Computed values

hexagonal La₂O₃, copper substitutional on lanthanum (CuLa), charge -1, spin 1/2, about Cs symmetry, nucleus: La with 7 O at 2.36 to 2.82 Å, 4.03 Å from the atom with the most spin, mean of 2 alike
functional: DD-PBE0 on HSE06 geometries
remark: hardly checked against measurements for such a metal; the isotropic part lacks core polarization
isotropic part of the ¹³⁹La hyperfine tensor: 9.66 MHz
b(¹³⁹La) (A∥ = a_iso + 2b): 1.98 MHz